First-principles data

Q: What does OFR2 give for Al4Ni2CoIr (space group Amm2)?
A: The D(E) averaged from about 0.2 eV below to about 0.2 eV above EF is 0.394 states/eV per atom, the spin polarization near the Fermi level is -6.92 % and the maximum atom-resolved spin moment is 0.654 Bohr magnetons.

Task: estimate the r2SCAN result for Ga4NiRu2Y (space group R-3m) (at the lattice parameters of YCo2NiGa4).
Answer: D(E) averaged from about 0.2 eV below to about 0.2 eV above EF 0.453 states/eV per atom, arithmetic mean of the Voigt and Reuss shear moduli 66.93 GPa, E_Hill 178.0 GPa, C11 325.7 GPa, C12 151.0 GPa and C13 130.0 GPa

Task: estimate the r2SCAN result for TiAg (space group P4/mmm).
Answer: D(E) averaged from about 0.2 eV below to about 0.2 eV above EF 1.224 states/eV per atom, Fermi-surface average of vF 3.920 10⁵ m/s, C11 127.8 GPa, C12 134.7 GPa, C13 98.12 GPa and C33 179.4 GPa

Task: estimate the WC result for MoCrO6 (space group P4/mmm).
Answer: D(E) averaged from about 0.2 eV below to about 0.2 eV above EF 0.481 states/eV per atom

Task: estimate the v2-sregTM result for AuIr2Zr (space group P4/mmm) (-1% [001] uniaxial strain).
Answer: D(E) averaged from about 0.2 eV below to about 0.2 eV above EF 0.743 states/eV per atom and Fermi-surface average of vF 3.414 10⁵ m/s

Q: What does r2SCAN give for Ti5Ge (space group Cmmm)?
A: The D(E) averaged from about 0.2 eV below to about 0.2 eV above EF is 0.937 states/eV per atom.

Task: estimate the PBEsol+D3(BJ) result for In2GaPBi2 (space group I-4m2) (under +3.6% shear between [001] and [110]).
Answer: D(E) averaged from about 0.2 eV below to about 0.2 eV above EF 0.095 states/eV per atom

Q: What does LDA give for SrYMg4Pt2 (space group Amm2)?
A: The D(E) averaged from about 0.2 eV below to about 0.2 eV above EF is 0.586 states/eV per atom.